Calculated properties

amorphous oxide of In and Zn in the atomic ratio 1:3, O atom (bonded to 2 In and 2 Zn; 3.41 Å from the defect) at an O vacancy holding two H (charge +2; as one H on metal and a hydroxyl; the missing O was bonded to 2 In and 2 Zn; nearest metals Zn at 1.8 Å, Zn at 2.3 Å, In at 2.5 Å, In at 2.6 Å and Zn at 2.8 Å)
functional: r²SCAN
remark: such values missed their lab check; a learned potential made the glass
C_Q(¹⁷O): 2.08 MHz
EFG asymmetry parameter η: 0.44